First-principles data

Al2 As6 Ga1 In3 in P3m1, no. 156 by MS-B86bl -> calculated VBM–CBM gap 0.2 eV
C2 N1 O3 Y6 in C2/m, no. 12 by r2SCAN-L -> calculated VBM–CBM gap 0.0 eV
Pb3 S1 Se3 Zn1 in Amm2, no. 38 by HSE03 -> calculated VBM–CBM gap 0.9 eV
Ru2 Si1 Zr1 in Fm-3m, no. 225, -2% uniaxial strain along [001] by evGW0@r2SCAN -> calculated VBM–CBM gap 0.5 eV
ZnTe in F-43m, +2.25% biaxial strain in the (111) plane, other dimensions held by PBEsol -> calculated VBM–CBM gap 0.9 eV; vs observed: unstrained ZnTe (sphalerite, F-43m): band gap = 2.25 eV (at Γ)
Br1 Cl3 Zr1 in Pmn21, no. 31, on the lattice of SnCl3Br by rev-vdW-DF2 -> calculated VBM–CBM gap 3.8 eV
F6 Sr1 Th1 in Fm-3m, no. 225 by HISS -> calculated VBM–CBM gap 9.6 eV
C3 Si2 Ti1 in P63mc, no. 186, +3% uniaxial strain along [0001], other dimensions held by LDA -> calculated VBM–CBM gap 0.9 eV
As2 Na1 Rb1 Zn2 in P-3m1, no. 164 by GW (G₀W₀@HSE06) -> calculated VBM–CBM gap 1.3 eV
Hf2 S2 Se4 Zr1 in C2/m, no. 12, -2% biaxial strain in the (001) plane by HSE06+D3(BJ) -> calculated VBM–CBM gap 0.7 eV
Al2CO in P-4m2, +1% biaxial strain in the (001) plane by HSE06 -> calculated VBM–CBM gap 2.1 eV
Ga2 Hg2 S3 Te1 in P3m1, no. 156, at 1 GPa by HSE06+D3(BJ) -> calculated VBM–CBM gap 0.0 eV